DFT results

Na2CrHf2S6 in C2/m by DFT-HSE06 -> calculated least direct gap 1.41 eV, calculated band gap with spin-orbit coupling 1.41 eV
Nb₆PbCs₂Br₁₈ in R3̄ by r2SCAN+rVV10 -> calculated least direct gap 1.21 eV, calculated band gap with spin-orbit coupling 1.18 eV
Zr3Br4Cl2 in P3m1 by DFT-HSE06 -> calculated least direct gap 1.81 eV, calculated band gap with spin-orbit coupling 1.01 eV
Ba₂H₃I in P3̄m1 by DFT-HSE06 -> calculated least direct gap 3.55 eV, calculated band gap with spin-orbit coupling 3.15 eV, calculated least direct gap with spin-orbit coupling 3.52 eV
Sr2Ca2Bi2Se in I4/mmm by DFT-HSE06 -> calculated least direct gap 0.95 eV, calculated band gap with spin-orbit coupling 0.47 eV, calculated least direct gap with spin-orbit coupling 0.47 eV
TiO(SO₄)·H₂O in P2₁2₁2₁ by DFT-HSE06 -> calculated least direct gap 4.21 eV, calculated band gap with spin-orbit coupling 4.19 eV
C₄H₈N₂O₂ in Pbca by DFT-HSE06 -> calculated least direct gap 6.04 eV, calculated band gap with spin-orbit coupling 6.04 eV
CaFeV(P2O7)2 in P1 by r2SCAN+U -> calculated least direct gap 1.55 eV